Compound & Symmetry & System & Method & Remark & Result \\
\hline
the aqueous cleavage of the Si-O bond of Si(OSiH3)F2-OSiH3 (a cluster model of SiO2) by H2O2 (keeping its O-O bond) & - & 3 further explicit waters, etchant at 1 mol/L, associative path & r²SCAN-D4/SMD//B3LYP-D4 & this method missed its lab check; the change with temperature is unreliable & log10 of the reaction rate per bond in 1/s from the Eyring equation at 80 °C with 1 M etchant 1.1 \\
wz-GaN with a cation-site In concentration of 4.17% & - & cell relaxed to zero stress, single Ga46In2N48 SQS, all units switched together via the layered hexagonal phase & LDA & not checked against measurements & energy barrier for polarization reversal 480.6 meV per formula unit; reaction energy of polarization switching, E_final − E_initial, without dopant rearrangement 0.0 meV per formula unit; half the switched polarization along c 135.3 μC/cm2 \\
amorphous gallium-zinc oxide (1:2 Ga:Zn) & - & O atom (bonded to 2 Ga and 1 Zn; 3.39 Å from the defect) at an O vacancy (charge 0; the missing O was bonded to 4 Zn; nearest metals Zn at 1.5 Å, Zn at 1.5 Å, Zn at 1.8 Å, Ga at 2.9 Å and Zn at 3.0 Å) & r²SCAN & not checked against measurements; a learned potential made the glass; with the core hole its sign may differ & initial-state O 1s binding energy relative to the average for oxygen in the defect-free film -0.12 eV; initial-state contribution to the O 1s binding energy shift, referenced to the same atom with no defect present 0.11 eV \\
ZnSe & - & indium dopant on a zinc site & r²SCAN with HSE06 band edges & this method missed its lab check & most positive thermodynamically stable charge state 1 e; lowest stable net charge 0.00 e \\
W(CO)6 adsorbed on Mo(110)-(2×1)-O with 0.5 ML O in threefold hollows & - & molecular adsorption, coverage 0.89 nm⁻² & vdW-DF2 & not checked against measurements; at best metastable, as a reacted form is lower in r2SCAN+rVV10 & adsorption energy (negative if bound) 0.28 eV \\
H/O/TiN(111) with a full O layer on the next-layer N sites and an H:O ratio of 1:3, H sitting on O & - & reaction O-H* + HfCl4 → O-HfCl3* + HCl at a full inhibitor layer of trimethoxy(propyl)silane (bound by Si(nPr)(OMe)3 + H* → SiC5H13O2* + CH4O; 1.8 per nm²), supercell area 1.62 nm², p_gas = 10 Pa & transition-state theory on rev-vdW-DF2//r²SCAN+rVV10 & not checked against measurements; an unconfirmed saddle; with estimated vibrations & Arrhenius activation energy referenced to the adsorbed state at 250 °C 0.72 eV; log k (base 10, k in s⁻¹) for the surface reaction from the adsorbed state at 250 °C 4.0; log10 of the reaction probability at 250 °C -8.8 \\
gas-phase reaction (CH3)3CNH2 → CH3C(CH3)CH3 + NH2 & - & - & ωB97M-V//PBE0-D3(BJ) & not checked against measurements & heat of reaction, ΔH, at 298 K 356.2 kJ/mol \\
NHCHCHN(a) → NCHCHN(a) + H(a) on NiAl(110)-Al/Ni & - & - & RPBE//rev-vdW-DF2 & not checked against measurements & ΔE of reaction with adsorbates at infinite separation 0.09 eV \\
hydrogenated amorphous silicon carbon nitride (SiCN:H) with 21 at.% H (model composition Si46N32C26H28) & - & reaction Si-H + NH3 → Si-NH2 + H2 of one molecule with one Si-H bond, at one 1.49 Å bond picked for a low transition state, with the attacked Si bonded to 1 H and 3 N, and the leaving H to 1 Si, at the transition state & r²SCAN+rVV10 & the glass is a bond-switching model; other bonds change too; the highest of 2 saddles & net Bader charge of the silicon atom under attack 3.09 e; Bader effective charge of the departing H atom -0.53 e; Bader charge of the molecule-derived N -1.51 e; q_Bader(transferred H) 0.36 e \\
cleavage of the Ge–Ge bond in Ge(OH)3-GeH3 (Ge cluster model) by HF in aqueous solution & - & extra explicit waters: 3, etchant: 1 M, mechanism: associative, path: alternative to the lowest found & r²SCAN-D4/SMD//B3LYP-D4 & this method missed its lab check; ωB97M-V's barriers for Ge and SiGe are far above those from measured etch rates & activation free energy at 25 °C (largest rise from the reactants or any earlier minimum) 151.1 kJ/mol \\
CH3CHCH adsorbed on Ru(10-15) & - & - & rev-vdW-DF2 & - & q_ads (Bader) -0.62 e; work function shift on adsorption at 1 adsorbate per 1.35 nm² -0.29 eV; highest harmonic vibrational frequency of the adsorbate 3009 cm-1 \\
amorphous multicomponent oxide with In, Ga and Zn cations in a mole ratio of 3:1:2 & - & nearest metal to an H on metal at an O vacancy holding one H (charge -1; with two electrons trapped on metals) & HSE06 ΔSCF on r²SCAN geometries & not checked against measurements; a learned potential made the glass; some sites may ionize in a larger cell; most sites are probably less stable than at charge +1 & 1-sigma scatter of the Zn 2p core-electron binding energy shift (ΔCEBE) across 4 sites where the atom concerned is zinc 0.16 eV \\
decomposition of adsorbed CoH(PF2)(PF3) to adsorbed CoH(PF3) and adsorbed PF2 on Al/Co-terminated CoAl(110) & - & - & RPBE//rev-vdW-DF2 & may include the slab's own magnetism & Ea from the adsorbed reactant 0.63 eV \\
amorphous SiO2 with 4.1 OH per 100 Å² of surface & - & bis(ethylcyclopentadienyl)ruthenium adsorbed on a full inhibitor layer of (dimethylamino)trimethylsilane (bound by SiMe3(NMe2) + H* → SiC3H9* + C2H7N; 2.8 per nm²), lateral cell area: 1.45 nm² & rev-vdW-DF2//r²SCAN+rVV10 & not checked against measurements; one patch of a glass that a learned potential made; the slab has a lower form & E_ads of the molecule (negative = bound) -0.56 eV \\
diamond-cubic Ge & Fd-3m & Te on Ge's site, charge +2, no free-carrier scattering, 1e20 defects/cm³ & PBEsol (partly with r²SCAN force constants) + T-matrix and Boltzmann transport & the same calculation in r2SCAN missed its lab check on dopants that give free carriers; from a small supercell, whose images affect the defect strongly; the host's gap nearly or wholly closes in this functional & ⟨τph-def⁻¹⟩ at 0.5 THz (IFC perturbation only) 0.015 ns⁻¹; ⟨τph-def⁻¹⟩ at 1 THz (IFC perturbation only) 0.30 ns⁻¹; ⟨τph-def⁻¹⟩ at 1.5 THz (IFC perturbation only) 3.5 ns⁻¹; ⟨τph-def⁻¹⟩ at 2 THz (IFC perturbation only) 27 ns⁻¹; ⟨τph-def⁻¹⟩ at 3 THz (IFC perturbation only) 14 ns⁻¹; ⟨τph-def⁻¹⟩ at 4 THz (IFC perturbation only) 4.5 ns⁻¹ \\
[Cr(NH3)4(H2O)2]³⁺ dissolved in water & - & spin-3/2 octahedral complex & ωB97M-V/SMD//B3LYP-D4 with 12 explicit outer waters & - & total intrinsic atomic orbital (IAO) charge on the outer waters 0.58 e \\